Within HSE06, HfTi4Mn in C2/m (biaxially strained by -1.2% in the (001) plane) is found to have a calculated band gap of 0.00 eV.
Within r²SCAN, Ta3Li2 in I4/mmm (on the lattice of Ta3Cu2) is found to have a lowest optical phonon at the zone centre (negative if imaginary) of 90.20 cm⁻¹.
Within PET-OMat-S (machine-learned potential), Nb3CrMo4 in P4/mmm is found to have a shear modulus (Hill average) of 68.01 GPa, a Young's modulus (Hill average) of 185.1 GPa, an elastic constant C11 of 363.1 GPa, an elastic constant C12 of 152.7 GPa, an elastic constant C13 of 150.9 GPa and an elastic constant C33 of 363.4 GPa.
SrMgS2O8 in R-3 was studied in r²SCAN, where its lattice constant a equals 4.794 Å, its lattice constant c equals 21.25 Å, its density equals 3.581 g/cm³ and its mean distance to the nearest neighbour equals 1.638 Å.